DFT results

| Compound | Space group | Case | Method | Remark | Result |
|---|---|---|---|---|---|
| RuO2 | P42/mnm | F migration by the interstitial mechanism, at the highest saddle for diffusion along [001], F next to 2 Ru and 6 O | r2SCAN | run without spin, though r2SCAN would give the crystal moments | lower vibrational energy ħω of F perpendicular to the migration path (host atoms fixed) 48 meV; energy ħω of the higher of the two F modes transverse to the diffusion path (frozen lattice) 73 meV |
| Ti2CN | I41/amd, tetragonal | F bound to the C vacancy, F coordinated to 6 Ti, one N atom shifted from its own site onto the C sublattice | r2SCAN | - | lowest of the three local vibrational mode energies of F (host atoms fixed) 31 meV; second-lowest of the three local vibrational mode energies of F (host atoms fixed) 33 meV; energy of the highest of the three local vibrational modes of F in a frozen host lattice 35 meV |